{"formula": "the aqueous cleavage of the Si-P bond of SiH2(OH)-PH2 (a cluster model of phosphorus-doped silicon) by acid hydrolysis with H3O⁺", "case": "3 further explicit waters, etchant at 1 mol/L, direct path with no adduct", "xc": "ωB97M-V/SMD//B3LYP-D4", "remark": "this method missed its lab check; the change with temperature is unreliable; probably too high, as the hydronium must stay beside the bond", "Gibbs free energy of activation ΔG‡ at 80 °C for the greatest climb from the reactants or any previously reached minimum [kJ mol⁻¹]": 90.8, "log10(k_Eyring/s⁻¹) per bond at 80 °C with 1 mol/L etchant": -0.6, "Gibbs free energy of activation ΔG‡ at 160 °C for the greatest climb from the reactants or any previously reached minimum [kJ mol⁻¹]": 105.4, "log10(k_Eyring/s⁻¹) per bond at 160 °C with 1 mol/L etchant": 0.2}
{"formula": "one adsorbed Zn atom on an Ag(111) substrate", "xc": "PBEsol", "remark": "the same calculation in r2SCAN+rVV10 missed its lab check on metal adatoms", "atomic adsorption energy with respect to the isolated atom (negative means binding) [eV]": -1.110}
{"formula": "α-Al2O3 (surface orientation (0001), no adsorbates)", "case": "ordered monolayer of the phosphonic acid C11H26NO3P (R-PO(OH)2 → RPO3H* + H*, R = 11-aminoundecyl, H* on a surface anion)", "xc": "BEEF-vdW on rev-vdW-DF2 geometries", "remark": "this kind of calculation missed its lab check; at one density or more, protons moved, so the layer isn't quite the equation's product; at one density or more, includes a rearrangement of the surface", "surface coverage that minimizes the energy per molecule (out of 2.56, 3.41 and 5.11) [molecules/nm²]": 2.56}
{"formula": "N vacancy with added H near the HfO2/GaN(0001) interface", "case": "Ga-face GaN(0001)/HfO2, interface no. 1, 1.5 Å on the GaN side", "xc": "HSE06", "remark": "one site in one model; the defect moves or rebonds away from this site; includes a wider rearrangement of the stack; the passivant doesn't stay bonded at the defect; its depth differs with its charge; not checked against measurements", "final-minus-initial energy of the passivation reaction, exchanging atoms with molecular H2, at EF = Ev + Eg/2 of GaN [eV]": -1.08}
{"formula": "H/Si(100)-(2×1) (1 H per dimer atom, then H → I at 6.8 nm⁻²)", "case": "recoil ejection of SiI from the surface, recoil: 27.43 eV to whole SiI, direction: outward normal, Si-Si bonds to surface: 3, depth of group's Si below highest atom: 2.45 Å, cell: 1.18 nm², temperature: 0 K, one trajectory", "xc": "r2SCAN molecular dynamics", "angle between the flight direction and the surface normal as the Si comes clear [deg]": 17, "lateral KE of the ejected Si as it comes clear [eV]": 0.21, "kinetic energy Ek of the slab as the silicon atom comes free of the surface [eV]": 0.87, "maximum atomic displacement in the slab as the Si atom clears the surface [Å]": 0.53}
{"formula": "α-cristobalite SiO2(101) with single silanols (one OH per surface Si) at 4.9 per nm²", "case": "reaction O-Co(iPr-amd)* + NH3 → O-Co(NH2)* + HiPr-amd (co-reactant's ligand exchange; following O-H* + Co(iPr-amd)2 → O-Co(iPr-amd)* + HiPr-amd; the grafted Co is bonded to one O and one OH of the surface; iPr-amd = N,N'-diisopropylacetamidinato), slab model with a 1.63 nm² lateral cell", "xc": "RPBE//r2SCAN+rVV10", "remark": "not checked against measurements; the reference surface isn't in its lowest form; the reference surface relaxed to a lower form", "adsorption energy before reaction (negative if bound) [eV]": -0.51, "overall reaction energy, from separated reactants to separated products [eV]": 0.13, "reaction energy ΔE, separated reactants → separated products, at the most favorable site found [eV]": 0.11, "reaction energy ΔE, separated reactants → adsorbed products (before desorption) [eV]": -0.05, "energy cost of desorbing the gaseous product from the surface [eV]": 0.18}
{"formula": "Ti2Ni-type Mg2Pd", "case": "r2SCAN-relaxed structure", "xc": "HSE06 + Boltzmann transport with a constant relaxation time", "remark": "the same calculation in r2SCAN missed its lab check on Hall coefficients for a constant mean free path", "normal Hall coefficient at 295 K (low field, negative for n-type conduction) [×10⁻¹⁰ m³/C]": -2.84}
{"formula": "interstitial O in the Si4O5N2/Si(001) interface region", "case": "2.7 Å into amorphous Si4O5N2 from interface 1, bonded to 1 N + 1 Si at charge 0 and to 2 Si at charge -2", "xc": "HSE06", "remark": "one site in one model", "total spin magnetic moment (q = 0) [Bohr magnetons]": 0.00, "shortest bond length of the O atom, to N, charge state 0 [Å]": 1.429, "intrinsic atomic orbital (IAO) partial charge of O in charge state 0 [e]": -0.58}
{"formula": "bare Cu(100)", "case": "Cl atom (in Cl5Si2; bonded to Si, and to Cu of the surface; Cl-Si 2.17 Å, Cl-surface Cu 2.55 Å) of reacted Si2Cl6 (split into Cl5Si2 (on Cu) and Cl (on Cu)), coverage 0.99 per nm²", "xc": "r2SCAN on r2SCAN+rVV10 geometries", "remark": "other products may be lower", "Q_Bader of Cl (ground state) [e]": -0.72, "Bader charge on core-ionised Cl, counting the hole's positive charge [e]": -0.09, "adsorbate's uptake of Bader electrons in response to core ionisation (overstates the charge transfer)": 0.62}
{"formula": "am-Ga2O3", "case": "Ga atom (bonded to 5 O; 3.63 Å from the defect) at an O vacancy holding two H (charge +2; as one H on metal and a hydroxyl; the missing O was bonded to 3 Ga; nearest metals Ga at 1.8 Å, Ga at 1.8 Å, Ga at 2.3 Å, Ga at 2.9 Å and Ga at 3.3 Å)", "xc": "LAK on r2SCAN geometries", "remark": "such values missed their lab check; a learned potential made the glass", "quadrupole interaction constant C_Q of the ⁷¹Ga nucleus [MHz]": 19.1}
{"formula": "MoC", "sg": "P-6m2", "case": "dissolved Cd, rich limits set by the pure elements or spontaneous vacancies, ignoring other compounds", "xc": "PBEsol on r2SCAN geometries", "remark": "not checked against measurements", "Q_int (equilibrium, Mo-rich, from the most stable site) [eV]": 8.37, "Q_int (equilibrium, C-rich, from the most stable site) [eV]": 8.82}
{"formula": "strontium-doped Hf0.5Zr0.5O2, antipolar orthorhombic phase (Pbca), 6.25% of cation sites doped, 3.12% of oxygen sites vacant as compensation", "case": "in-plane cell vectors of the polar phase's (001) plane scaled by +2% biaxial strain, own orientation of lowest energy, one special quasi-random Hf15Zr15Sr2O62 cell", "xc": "r2SCAN+rVV10", "average Bader charge of Sr [e]": 1.60, "average Bader charge of Hf [e]": 2.72, "average Bader charge of Zr [e]": 2.68, "average Bader charge of O [e]": -1.36}